Simulation summary

| crystal | symmetry | method | result |
|---|---|---|---|
| Mg2MoNi9 | R3m | r²SCAN + spin-orbit coupling | magnetic anisotropy constant 0.043 MJ/m³; magnetic anisotropy energy 0.0037 meV per magnetic atom |
| Hg₃(PO₄)Cl | P2₁3, No. 198 | DFT-r2SCAN | field gradient Vzz (Hg) -25.6 ×10²¹ V/m²; field gradient's asymmetry (Hg) 0.53; quadrupole coupling size (Hg) 239 MHz; highest NQR line (Hg) 125 MHz |